HfSi5Mo2Ru4 (I4/mmm)
functional: HSE06 hybrid DFT
mean atomic volume: 13.4 Å^3/atom

Pt4Ag6LiAu (I4/mmm)
functional: vdW-DF
remark: doubtful
DOS near EF (about ±0.4 eV): 0.440 states/eV per atom

PtTiZr₂ (No. 123)
functional: r2SCAN meta-GGA
remark: without LO-TO splitting
highest Γ-point phonon frequency: 242 1/cm

Al₂NiRh₃ (No. 123)
functional: HSE06 hybrid DFT
net magnetization: 0.32 μB/atom

D019 Fe3Sn (P63/mmc), +3.6% shear strain between [11-20] and [0001]
functional: HSE06 hybrid DFT
theoretical Eg: 0.00 eV

AsIn₄N₃ (No. 156)
functional: r2SCAN meta-GGA
remark: doubtful: the k-mesh, or the interpolation on it, may be too coarse; without LO-TO splitting
highest Γ-point phonon frequency: 540 1/cm

Cr₂FeS₄ (No. 12), at p = 12 GPa
functional: r²SCAN-L
DOS near EF (about ±0.2 eV): 0.596 states/eV per atom

AsB₄N₃ (No. 215)
functional: PBEsol0
mean atomic volume: 7.5 Å^3/atom

AgAlCu₂ (No. 123)
functional: PET-OMAD-S (machine-learned potential)
lowest zone-center optical phonon frequency (negative if imaginary): 97.53 1/cm

AuH₂Li (No. 166), uniaxial strain ε = -3% along [112̄0]
functional: DFT-LDA
remark: without LO-TO splitting
highest Γ-point phonon frequency: 2007 1/cm

ScSi₂ (No. 11)
functional: MS-PBEl
DOS near EF (about ±0.4 eV): 0.380 states/eV per atom

As4Se3 (R-3m), at 1.5 GPa
functional: vdW-DF3-opt1
mean atomic volume: 21.7 Å^3/atom

Ba2TiSnSe6 (Fm-3m)
functional: r2SCAN meta-GGA
remark: doubtful
DOS near EF (about ±0.2 eV): 0.351 states/eV per atom

CdF₆K₂ (No. 225)
functional: DFT-LDA
remark: doubtful: a missing or small moment may come from starting with too little spin, or none
DOS near EF (about ±0.2 eV): 0.779 states/eV per atom

Co2CrS4 (P-42m)
functional: PBEsol+SOC
DOS near EF (about ±0.4 eV): 0.758 states/eV per atom
maximum site-projected spin moment: 0.808 μB
maximum on-site orbital magnetic moment (absolute value): 0.027 μB

Al₂AsB₂P₃ (No. 156)
functional: PET-OMat-S (machine-learned potential)
heat of formation: -0.19 eV/atom

SrLaGa4 (I-4m2)
functional: vdW-DF2
mean atomic volume: 27.2 Å^3/atom

Ba2In2O5 (P4/mmm)
functional: SevenNet-l3i5 (machine-learned potential)
remark: without LO-TO splitting
highest Γ-point phonon frequency: 651 1/cm

Hf₆Rh₄TiZr (No. 107)
functional: mBEEF
DOS near EF (about ±0.4 eV): 0.703 states/eV per atom
mixing energy relative to Hf₃ZrRh₂ and Hf₃TiRh₂ in the P4mm structure: 6.324 meV per atom

Ge₂La₂Se (No. 166)
functional: DFT (PBEsol)
remark: without LO-TO splitting
highest Γ-point phonon frequency: 200 1/cm

AuSbSe₂ (No. 166)
functional: LAK
DOS near EF (about ±0.2 eV): 0.285 states/eV per atom
average Fermi velocity: 6.546 10⁵ m/s

CaMoN₂ (No. 194)
functional: DFT (PBEsol)
modulus of rigidity (Hill average): 162.4 GPa
VRH Young's modulus: 396.5 GPa
elastic tensor component C11: 441.5 GPa
elastic tensor component C12: 154.8 GPa
elastic tensor component C13: 109.1 GPa
elastic tensor component C33: 503.2 GPa

NiPtSi (No. 156), uniaxial strain ε = +1.2% along [11̄00]
functional: DFT (PBEsol)
DOS near EF (about ±0.2 eV): 0.411 states/eV per atom
directionally averaged bare plasma frequency: 5.349 eV
ρ × λ (directional average): 10.88 10⁻¹⁶ Ω m²
E_strained − E_unstrained: 1.010 meV per atom
stress along the uniaxial loading direction (positive for tension): 2.079 GPa

I₂Li₅N (No. 71)
functional: AK13
remark: doubtful
hole conductivity effective mass (directional harmonic mean): 6.149 m₀